Calculated properties

We ran HSE06+D3(BJ) on an O vacancy near the interface between amorphous HfO2 and monolayer WSe2, HfO2 on top (at a depth of 2.5 Å in amorphous HfO2 from interface 1, 3-fold coordinated by Hf) (remark: one site in one model; shallow levels aren't counted; the defect moves or rebonds away from this site; a lower structure may be missing) and found that its stable charge state across the band gap of monolayer WSe2 is 2 e.
When an N vacancy near the interface of h-BN on monolayer WSe2 (1.9 Å into the h-BN from interface 1) is calculated with TASK (remark: one site in one model; shallow levels aren't counted; includes a wider rearrangement of the stack), the stable charge state across the band gap of monolayer WSe2 is 1 e.
When an O dangling bond (backed by one Al and one H) with Cl in place of the O near the interface of amorphous Al2O3 on monolayer WSe2 (0.8 Å deep in a-Al2O3, measured from interface 2) is calculated with HSE06+D3(BJ) (remark: one site in one model; shallow levels aren't counted), the stable charge state across the band gap of monolayer WSe2 is 0.00 e.